Computed values

Crystal; Space group; Method; Axial thermal expansivity d(ln c)/dT at room temperature from r2SCAN+U [×10⁻⁶ K⁻¹]
LuCuO₃; Pnma; r²SCAN+U, quasi-harmonic to first order; 10.9